Simulation summary

With r2SCAN ΔSCF on r2SCAN+rVV10 geometries, we obtain for a Xe atom (no bond to the surface) of reacted XeF2 (split into Xe (with no bond to the surface) and 2 × F (on Hf)) on HfO2(001) (monoclinic, hydroxylated, bridging OH at 7.6 nm⁻²) (surface coverage 0.95 nm⁻²) (remark: its lab check passed, but had no case like this; other products may be lower) a Xe 3d5/2 binding energy (referenced to the vacuum level of the adsorbate-free surface, calibrated to one measured line) of 675.33 eV.